formula  symmetry  method  calculated Eg [eV]  expt.
ThLaN₂  R-3m  r2SCAN  0.00  -
ordered CdTe₀.₈S₀.₂  R3m  HSE06  1.13  -
ordered Mg₀.₅Cd₀.₅Se  Pna2₁  r2SCAN  2.20  -
zinc-blende CdS  F-43m  optB86b-vdW  1.01  band gap = 2.42 eV (sphalerite, 298 K)